{"formula": "C₆H₆O₄", "sg": "P2₁", "case": "under an applied pressure of 4 GPa", "xc": "optB88-vdW", "harmonic average of the effective mass of holes over crystal directions [m0]": 2.492}